Computed values

InP, defect pair of a vacancy on the In sublattice and a Se substitutional on P, spin-1/2 center with charge -1, near-Cs symmetry by PBEsol on HSE06 geometries => net spin on all the In atoms 0.06 electrons, net spin on all the P atoms 0.93 electrons, net spin on all the Se atoms 0.01 electrons
bixbyite In2O3 (Ia-3), Mo on In's site next to a vacancy of In, charge +1, spin 1/2, on the In site with 6 O at a mean 2.18 Å and the In site with 6 O at a mean 2.19 Å, about C1 symmetry by PBEsol on HSE06 geometries (remark: this charge is never the stable one) => net spin on all the In atoms -0.02 electrons, net spin on all the Mo atoms 0.00 electrons, net spin on all the O atoms 1.02 electrons